{"compound": "Ti4Ge3Si", "space_group": "P2_1/m", "method": "a learned potential, at 300 K with vibrations, on a structure that the potential relaxed and DFT didn't", "volume at 300 K with vibrations by a learned potential [Å³ per atom]": 15.74}
{"compound": "Ca3TlBi2", "space_group": "Immm", "method": "a learned potential, at 300 K with vibrations, on a structure that the potential relaxed and DFT didn't", "volume at 300 K with vibrations by a learned potential [Å³ per atom]": 31.49}
{"compound": "Zr2TaB6", "space_group": "P6/mmm", "method": "a learned potential, at 300 K with vibrations, on a structure that the potential relaxed and DFT didn't", "volume at 300 K with vibrations by a learned potential [Å³ per atom]": 9.83}
{"compound": "D022 TiAl3", "space_group": "I4/mmm", "method": "a learned potential, at 300 K with vibrations, on a structure that the potential relaxed and DFT didn't", "volume at 300 K with vibrations by a learned potential [Å³ per atom]": 15.92}
{"compound": "MoB3", "space_group": "R-3m", "method": "a learned potential, at 300 K with vibrations, on a structure that the potential relaxed and DFT didn't", "volume at 300 K with vibrations by a learned potential [Å³ per atom]": 9.17}